Computed values

Task: estimate the PET-OMAD-S (machine-learned potential) result for monoclinic Ga2AlP3 [Cm] ((010)-plane biaxial strain: +1%).
Answer: average volume per atom 21 Å^3/atom

Task: estimate the MACE-MPA-0+D3(BJ) (machine-learned potential) result for tetragonal TiGeO4 [I-4] ((001)-plane biaxial strain: +0.75%).
Answer: average volume per atom 20 Å^3/atom

Q: What does MACE-MPA-0 (machine-learned potential) give for V2Al5Fe [Cmmm]?
A: The average volume per atom is 14 Å^3/atom.

Q: What does BEEF-vdW give for trigonal Mg2Hg6S5Se3 [P3m1] ((11-20)-plane biaxial strain: +2.4%)?
A: The average volume per atom is 29 Å^3/atom.